wz-AlN:Ca,Ge with 8.33% Ca and 8.33% Ge as percentages of all cation sites, zero stress, one Al40Ca4Ge4N48 SQS supercell, coherent switching path through the planar layered-hexagonal structure | r2SCAN+rVV10 (remark: this method missed its lab check; real films switch at far lower fields) | intrinsic coercive field from the maximum slope of the switching path, forward 32.8 MV/cm | intrinsic coercive field from the maximum slope of the switching path, backward 32.9 MV/cm